Simulation summary

- trigonal CsBiVI6 in P312, No. 149: r²SCAN+U+rVV10 V atomic magnetic moment μ(V) 2.69 μ_B
- triclinic RbCuSbCl6 in P1, No. 1: r²SCAN+rVV10 magnitude of the Cu spin magnetic moment with spin-orbit coupling 0.57 μ_B
- Ni3Si in Pm-3m: r2SCAN elastic stiffness C11 349 GPa, elastic stiffness C12 187 GPa, elastic stiffness C44 150 GPa
- orthorhombic Mg5ZnAl2 in Cmcm, No. 63: r2SCAN ε″ (interband, 0.5 eV) 236, ε″ (interband, 0.75 eV) 114, ε″ (interband, 1 eV) 71, ε″ (interband, 1.25 eV) 49, ε″ (interband, 1.5 eV) 29, ε″ (interband, 2 eV) 13